{"compound": "rhombohedral Ir4Sc3Zn", "space_group": "R-3m", "method": "r2SCAN", "electronic density of states near the Fermi level (within about 0.2 eV) [states/eV per atom]": 0.353}
{"compound": "orthorhombic Al4Au2PdPtSr2", "space_group": "Amm2", "system": "on the lattice of Ca2PdPtAu2Al4", "method": "PBEsol", "electronic density of states near the Fermi level (within about 0.2 eV) [states/eV per atom]": 0.486}